Calculated properties

When a neutral calcium-site vacancy (site 1 of 4) in Ca<sub>4</sub>AuAgN<sub>2</sub> (Pm, no. 6) (calculated in a cell of 32 atoms) is calculated with PBEsol, the calculated energy separation between the highest filled and lowest empty states is 0.000 eV.
We ran PBEsol on Mg12CSe11 (R3) (far pair) and found that its cell spin magnetic moment is 4 μ_B and its largest local spin magnetic moment μ<sub>spin</sub> is 1.106 μ_B.
When W<sub>4</sub>Te<sub>5</sub>S<sub>3</sub> (Cm, no. 8) is calculated with rVV10, the enthalpy of formation is -0.29 eV atom⁻¹.
We ran PBEsol+DMFT on the (010) surface of LiMnF4 (P21/c) (9.3 Å film) and found that its maximum PM-phase persistent d-shell moment is 3.927 μ_B and its largest instantaneous d-shell magnetic moment is 3.980 μ_B.
We ran PBEsol on an iron substitutional on germanium in β-germanium(IV) nitride (P6<sub>3</sub>/m, no. 176) (1/18 substitution) and found that its cell spin magnetic moment is 4 μ_B and its largest local spin magnetic moment μ<sub>spin</sub> is 2.749 μ_B.
We ran r²SCAN on MgY<sub>5</sub>Sc<sub>4</sub> (P4/mmm, no. 123) (remark: doubtful: it includes the strain energy of another functional's geometry) and found that its enthalpy of formation is 0.06 eV atom⁻¹.
We ran PBEsol on Cr substituting for Mn in PdBi2MnO6 (R3) (1 in 4) (remark: not the ground state; doubtful: the moment doesn't fit the electron count, so bands are partly filled on this k-mesh) and found that its cell spin magnetic moment is 9.265 μ_B and its largest local spin magnetic moment μ<sub>spin</sub> is 2.538 μ_B.
When a lead substitutional on silicon in YRe<sub>4</sub>Si<sub>2</sub> (P4<sub>2</sub>/mnm, no. 136) (1/8 substitution) is calculated with BEEF-vdW, the density of states within about 0.4 eV of the Fermi energy is 0.483 states/eV per atom.
When Re substituting for Zr in reidite (ZrSiO4) (I41/a) (1 in 8) is calculated with HSE12s (remark: doubtful), the calculated largest gap near E<sub>F</sub> is 3.289 eV. Experiment gives undoped ZrSiO4 (body-centred tetragonal, I41/amd) a band gap of 6.5 eV (approximate experimental value).
We ran PET-OMat-S (machine-learned potential) on PtNi<sub>4</sub>CuAl<sub>4</sub> (Amm2, no. 38) and found that its modulus of rigidity (Hill average) is 66.12 GPa, its Young's modulus E in the Hill approximation is 175.2 GPa, its Poisson's ratio (Voigt–Reuss–Hill average) is 0.325, its speed of sound (longitudinal, polycrystalline) is 5.633 km s⁻¹, its transverse sound velocity v<sub>t</sub> of the polycrystalline aggregate is 2.871 km s⁻¹ and its Θ<sub>D</sub> (elastic) is 413.2 K.
When HfZrCS (P6<sub>3</sub>mc, no. 186) is calculated with r²SCAN, the unit-cell parameter a is 3.401 Å and the cell length c is 12.12 Å.
We ran PBEsol on Sr<sub>2</sub>Cu<sub>2</sub>ZnO<sub>2</sub>Se<sub>2</sub> (I4/mmm, no. 139) and found that its atomic volume is 16.3 Å³ per atom.